At the DFT (r2SCAN) level, Ra2CeO4 (Pbam, #55) shows a formation enthalpy of -3.1 eV atom⁻¹.

At the r2SCAN+U level, Sr2NpTiO6 (C2/m, #12) shows a number of 6d electrons per neptunium atom in filled states of 1.6, a DOS-weighted average of E − E_VBM over occupied Np 6d states of -4.15 eV, a number of 5f electrons per neptunium atom in filled states of 3.8, a DOS-weighted average of E − E_VBM over occupied Np 5f states of -0.98 eV, a number of 3d electrons per titanium atom in filled states of 1.9 and a DOS-weighted average of E − E_VBM over occupied Ti 3d states of -4.30 eV.

According to DFT (r2SCAN), Ca2MgH6 (P-3m1, #164) has an energy separation ΔE to the next valence band of 1.01 eV.

According to r2SCAN shifted to the HSE06 gap + spin-orbit coupling, Pb3O2I2 (Pnma, #62) has an index of refraction along a at a wavelength of 589 nm of 2.75, a refractive index n along [010] at λ = 589 nm of 2.70 and a nc(589 nm) of 2.70.

At the DFT (r2SCAN) level, Sc4Pd2Pt (R-3m, #166) shows a Drude plasma energy ħΩ_p of 3.42 eV, a root mean square (RMS) electron velocity on the Fermi surface of 3.77 ×10⁵ m/s, a ρλ of 16.8 ×10⁻¹⁶ Ω m², a lowest Drude plasma frequency of 3.28 eV, an ωp,max of 3.49 eV and a ρ × λ (best axis) of 16.1 ×10⁻¹⁶ Ω m².

At the r2SCAN+rVV10 level, CsRb2Tl3Cl6 (C2/m, #12) shows a calculated energy gap of 3.7 eV.

At the r2SCAN+rVV10 level, C16H16CdN6O8 (P-1, #2) shows a mean Bader basin volume V_Bader of Cd of 14.9 Å^3, a mean Bader basin volume V_Bader of C of 8.9 Å^3, a mean Bader basin volume V_Bader of O of 15.2 Å^3, a mean Bader basin volume V_Bader of N of 9.9 Å^3 and a mean Bader basin volume V_Bader of H of 5.5 Å^3.

At the DFT (r2SCAN) level, SrMg2CoH8 (P-3m1, #164) shows a shortest Co–H bond length of 1.56 Å, a shortest Mg–H bond length of 1.88 Å and a shortest Sr–H bond length of 2.63 Å.

According to r2SCAN+rVV10, ScP2S6 (R3) has an ε1 at 633 nm of 5.0 and an imaginary part of the dielectric constant at a wavelength of 633 nm of 0.71.

According to r2SCAN + spin-orbit coupling, FeAs (P6_3/mmc, #194) has an iron orbital moment m_orb for S ∥ c of 0.081 μB and a μ_orb of Fe (spins ∥ [120]) of 0.064 μB.

According to r2SCAN+rVV10, TlHg2TcF6 (P2_1/m, #11) has a number of 4d electrons per technetium atom in filled states of 4.5, a DOS-weighted average of E − E_VBM over occupied Tc 4d states of -3.62 eV, a number of 2p electrons per fluorine atom in filled states of 5.6 and a DOS-weighted average of E − E_VBM over occupied F 2p states of -4.53 eV.

According to DFT (r2SCAN), Na6CdSn2 (C2/m, #12) has a cell volume per atom of 29 A^3/atom.

At the DFT (r2SCAN) level, UIrSi (Pnma, #62) shows a net magnetic moment μ of 0.0 μB/atom.

At the hybrid DFT (HSE06) level, RbZn4AsP2 (P4/mmm) shows a calculated direct gap Eg^dir of 1.03 eV and a calculated band gap including spin-orbit coupling of 0.98 eV.

At the DFT (r2SCAN) level, LiCuPuSe3 (Cmcm, #63) shows an electric field gradient Vzz at Li of 0.046 ×10²¹ V/m², a η of the EFG at Li of 0.79, an abs(CQ) for Li of 0.044 MHz, a highest zero-field quadrupole resonance frequency of the Li nuclei of 0.024 MHz, an electric field gradient Vzz at Cu of 0.21 ×10²¹ V/m² and a η of the EFG at Cu of 0.29.

According to DFT (r2SCAN), CuAuIn (Imma) has a single-crystal elastic constant C44 of 36.3 GPa, a single-crystal elastic constant C55 of 45.9 GPa and a single-crystal elastic constant C66 of 24.2 GPa.